Computed values

Calculations on As3Ba in C2/m (-2% strain applied along the [001] axis) with AM05 yield a theoretical energy gap of 0.00 eV.
With r2SCANh, we obtain for Bi4S7Sn in Cm a theoretical energy gap of 0.93 eV.
With hybrid DFT (HSE06), we obtain for Al2STe2 in Imm2 a theoretical energy gap of 3.31 eV.
Calculations on As2C2O6S2 in C2/c (6 GPa) with HSE12s yield a theoretical energy gap of 2.72 eV.
With SCAN+rVV10, we obtain for N3WY in P21/m a theoretical energy gap of 1.65 eV.
With DFT-PBEsol, we obtain for Y2AlCo3 in R-3m a theoretical energy gap of 0.00 eV.
Calculations on SbSe in Imm2 ((010)-plane biaxial strain: -1.5%) with LAK yield a theoretical energy gap of 0.00 eV.
With hybrid DFT (HSE06), we obtain for RbRuS2 in C2/c (3 GPa) a theoretical energy gap of 0.00 eV.
Calculations on HgPb3S5Sn in R3m with hybrid DFT (HSE06) yield a theoretical energy gap of 0.75 eV.
With hybrid DFT (HSE06), we obtain for Al3Ti4V in I4/mmm a theoretical energy gap of 0.00 eV.
Calculations on Ba4IrSe6 in R-3c with hybrid DFT (HSE06) yield a theoretical energy gap of 0.00 eV.
Calculations on Al5As8Ga3 in P1 with HSE06@PBE yield a theoretical energy gap of 2.06 eV.